{"formula": "Nb3Si2", "sg": "P4/mbm", "xc": "r2SCAN, from the optical spectrum", "Drude plasma frequency [eV]": 4.07}
{"formula": "Nb2PbCF2", "sg": "P-3m1", "case": "wavelength: 633, thickness: 10", "xc": "PBEsol, from the optical spectrum", "Drude plasma frequency [eV]": 5.76}